DFT results

| Crystal | Symmetry | System | Method | Surface energy σ [J m-2] |
|---|---|---|---|---|
| AcHg6 | P4/mmm | (001) surface | r2SCAN meta-GGA | 0.41 |